DFT results

gas-phase dissociation CHF2CH2⁺ (rearranged) → CHF2 + CH2⁺, parent molecule: 2,2-difluoroethyl radical by ωB97M-V//ωB97X-D3(BJ) (remark: not checked against measurements) -> ΔE_diss(0 K) 7.24 eV
gas-phase fragmentation of CuCl(PF3)⁺ to Cl⁺ and neutral Cu(PF3) by ωB97M-V//ωB97X-D3(BJ) (remark: not checked against measurements; the double hybrid and the other functionals disagree) -> ΔE_diss(0 K) 8.07 eV